Computed values

rhombohedral IrLiSe2 [No. 166] (on the lattice of LiIrS2) was studied in PBEsol (remark: without LO-TO splitting), where its maximum zone-center phonon frequency (no LO-TO splitting) equals 284 cm-1. Within AM05, intermetallic AgIn<sub>2</sub> [#123] is found to have a calculated band gap of 0.00 eV. Experiment gives AgIn2 (C16, I4/mcm) a band gap of 0 eV (a metal, no gap). Within PET-OMAD-S (machine-learned potential), intermetallic LaScMo<sub>10</sub> [#139] is found to have a V/N of 16.6 A^3/atom. Zn3SSeTe [Cm] (+1.12% shear strain between [001] and [010]) was studied in PBEsol (remark: doubtful), where its mean electronic dielectric constant ε<sub>∞</sub> equals 7.644 and its directionally averaged long-wavelength refractive index equals 2.765. InAuI<sub>2</sub> (indium gold iodide) [#12] (uniaxial strain ε = -1% along [100]) was studied in HSE06, where its calculated band gap equals 1.25 eV. Cd2ZnSe2Te [Imm2] was studied in B1WC, where its calculated band gap equals 1.25 eV. Within r²SCAN, intermetallic VTa<sub>2</sub> [#139] is found to have a V/N of 16.5 A^3/atom. Within SevenNet-l3i5 (machine-learned potential), intermetallic Ti<sub>3</sub>RhNi<sub>2</sub> [#123] is found to have a compression modulus of 178 GPa. Within HSE06, Ta<sub>3</sub>PtB<sub>4</sub> (tantalum platinum boride) [#47] is found to have a calculated band gap of 0.00 eV. ordered Sn<sub>2.5</sub>Ge<sub>0.5</sub>C<sub>2</sub> [#82] was studied in HSE06, where its calculated band gap equals 1.04 eV. TaNbCo<sub>4</sub>B<sub>4</sub> (tantalum niobium cobalt boride) [#65] was studied in PBEsol, where its DOS near E<sub>F</sub> (about ±0.4 eV) equals 0.610 states/eV per atom, its Hill shear modulus equals 192.9 GPa, its Young's modulus E in the Hill approximation equals 479.5 GPa, its highest Γ-point phonon frequency of the simulation cell equals 665.4 cm-1, its E<sub>mix</sub> (ref. NbCo<sub>2</sub>B<sub>2</sub> and TaCo<sub>2</sub>B<sub>2</sub>, both I4/mmm) equals -0.512 meV/atom and its Voigt-Reuss-Hill Poisson ratio ν<sub>VRH</sub> equals 0.243. CdZn4Se4Te [Imm2] (at 1 GPa) was studied in r²SCAN, where its frequency of the lowest Γ-point optical mode (negative values denote imaginary frequencies) equals 34.76 cm-1. Within PBEsol, Ga<sub>3</sub>Al<sub>2</sub>N<sub>4</sub>P [#8] is found to have a V/N of 12.4 A^3/atom. Within PET-OMAD-S (machine-learned potential), PbPtS<sub>3</sub>Se [#12] is found to have an enthalpy of formation of -0.23 eV per atom. Within HSE06, Co2Al2Si [P-3m1] is found to have a compression modulus of 180 GPa. intermetallic Hf<sub>6</sub>Ag<sub>5</sub>Au [#35] was studied in PET-OMat-S (machine-learned potential), where its enthalpy of formation equals -0.21 eV per atom.